Calculated properties

* C10H12ClNO2 (space group P-1): r2SCAN+rVV10 mean Bader charge (C) 0.29 e, mean Bader charge (H) 0.09 e, mean Bader charge (O) -1.20 e, mean Bader charge (N) -1.30 e, mean Bader charge (Cl) -0.28 e
* ZrPdSb (space group Pnma, #62): r²SCAN (remark: metallic, and in good metals electrons carry most of the heat) bulk over shear modulus 4.05, longitudinal sound speed 4.53 km/s, transverse sound speed 1.95 km/s, mean sound speed 2.21 km/s, Debye temperature 243 K, minimum lattice thermal conductivity 0.64 W/(m K)
* MgNiIr2B (space group P4/mmm, #123): r²SCAN mean Bader basin volume (Mg) 5.3 Å³, mean Bader basin volume (Ni) 12.1 Å³, mean Bader basin volume (Ir) 20.7 Å³, mean Bader basin volume (B) 5.9 Å³
* LaMg4Cu (space group Pmma, #51): r²SCAN quadrupole coupling size (Cu) 8.96 MHz, highest NQR line (Cu) 4.51 MHz